compound, space group, system, theory, result
LaZn₂As₂, -, "(10-11) thin film, approximately 10 Å thick, indexed in the ordered unit cell, with Mg on the outermost Zn sites", DFT (PBEsol), mean NN distance 2.612 Å; z_max − z_min of the atomic positions 8.333 Å; substituent–host NN distance in the slab 2.517 Å
Sn₂NiF₆, P-3, "2D sheet, 1-layer slab", r2SCAN+rVV10, mean NN distance 2.064 Å; z_max − z_min of the atomic positions 1.754 Å; a 5.817 Å
ScHf2N3, P-3m1, "(10-10) surface, 8.2 Å film", DFT (r2SCAN), mean NN distance 2.091 Å; height difference between the highest and lowest nuclei in the film 7.083 Å; shortest interatomic distance d_min 1.951 Å
HfRhCuZn(110), F-43m, slab thickness = 4.4 Å, DFT (r2SCAN), mean NN distance 2.549 Å; height difference between the highest and lowest nuclei in the film 2.205 Å; shortest interatomic distance d_min 2.489 Å
IrRhZnSi(110), F-43m, slab thickness = 10.4 Å, DFT (r2SCAN), mean NN distance 2.493 Å; height difference between the highest and lowest nuclei in the film 9.245 Å; shortest interatomic distance d_min 2.401 Å
Sr₂Au₂PAs(11-20), P-6m2, slab thickness = 6.6 Å, DFT (r2SCAN), mean NN distance 2.688 Å; height difference between the highest and lowest nuclei in the film 4.897 Å; shortest interatomic distance d_min 2.425 Å
Sc4S, R-3m, "(10-11) surface, 8.8 Å film", DFT (r2SCAN), mean NN distance 2.765 Å
ZrIrAs(11-20), P-6m2, slab thickness = 6.5 Å, DFT (r2SCAN), mean NN distance 2.580 Å; height difference between the highest and lowest nuclei in the film 4.802 Å; shortest interatomic distance d_min 2.416 Å
La6RuSn2, P-62m, "(10-10) surface, 7.3 Å film", DFT (r2SCAN), mean NN distance 3.069 Å; height difference between the highest and lowest nuclei in the film 5.861 Å; shortest interatomic distance d_min 2.973 Å
Sr₂MgBi₂(100), Cmc2₁, slab thickness = 9.7 Å, hybrid DFT (HSE06), mean NN distance 3.052 Å; height difference between the highest and lowest nuclei in the film 7.831 Å; shortest interatomic distance d_min 2.849 Å
Ta₃C₂(10-11), R-3c, slab thickness = 4.5 Å, DFT (r2SCAN), mean NN distance 2.072 Å; height difference between the highest and lowest nuclei in the film 3.240 Å; shortest interatomic distance d_min 2.043 Å
SrNiGa3, I4mm, "(100) surface, 4.3 Å film", DFT (r2SCAN), mean NN distance 2.490 Å; height difference between the highest and lowest nuclei in the film 2.760 Å; shortest interatomic distance d_min 2.302 Å